Calculations on HfZrGa₂ [Amm2, orthorhombic] with PET-OMAD-S (machine-learned potential) yield a lowest optical phonon at the zone centre (negative if imaginary) of 94.47 cm⁻¹.
With PET-OMat-S (machine-learned potential), we obtain for SnGe₂Si₅ [Pmm2, orthorhombic] (biaxially strained by -3.6% in the (100) plane) a lowest optical phonon at the zone centre (negative if imaginary) of 62.48 cm⁻¹.
Calculations on Co₂InGe₂ [P-3m1, trigonal] with HSEsol yield a lowest optical phonon at the zone centre (negative if imaginary) of 94.93 cm⁻¹.
With r²SCAN, we obtain for CsAlS₂ [C2/c, monoclinic] (uniaxial strain ε = +2.4% along [010]) a lowest optical phonon at the zone centre (negative if imaginary) of 38.52 cm⁻¹, a mean electronic relative permittivity of 3.223 and a long-wavelength refractive index (mean over directions) of 1.795.
Calculations on CsIrSe2 [P63/mmc] with SOGGA11 yield a lowest optical phonon at the zone centre (negative if imaginary) of 24.58 cm⁻¹.
With r²SCAN, we obtain for Al₆As₅Sb [P3m1, trigonal] a lowest optical phonon at the zone centre (negative if imaginary) of 41.61 cm⁻¹, a mean lattice thermal conductivity at 300 K of 45.89 W/(m K), a lattice thermal conductivity across the c axis at 300 K of 55.72 W/(m K) and a mean lattice thermal conductivity at 300 K with a single isotope of each element of 46.27 W/(m K).
Calculations on BaSnF₆ (barium hexafluorostannate) [Fm-3m, cubic] with HSE06 yield a lowest optical phonon at the zone centre (negative if imaginary) of 18.90 cm⁻¹.
With MACE-MPA-0+D3(BJ) (machine-learned potential), we obtain for LaBiO₄ [C2/c, monoclinic] a lowest optical phonon at the zone centre (negative if imaginary) of 89.56 cm⁻¹.